According to TASK, H interstitial near the amorphous HfO₂/amorphous In₃GaZn₂O₈ interface (3.0 Å into the amorphous In3GaZn2O8 from interface 1, bonded to 1 O at charge +1, bonded to 1 Hf + 1 Zn at charge -1) (remark: one site in one model; shallow levels aren't counted) has a stable charge across the gap of amorphous In3GaZn2O8 of 1 e.